First-principles data

Crystal  Case  Method  Remark  ΔEf (charge +1) [eV]  ΔEf (charge 0) [eV]  ΔEf (charge -1) [eV]
substitutional N at the O site in amorphous InGaZnO4 quenched at 270 K/ps  at an O site originally bonded to Ga at 1.84 Å, Zn at 1.98 Å, Zn at 2.15 Å, In at 2.20 Å, Fermi level at the conduction band minimum, against ½N2 and ½O2  HSE06 (relaxed in HSE06)  a learned potential made the glass; not checked against measurements, and a related check on crystals missed; one site in one model  6.01  4.69  3.64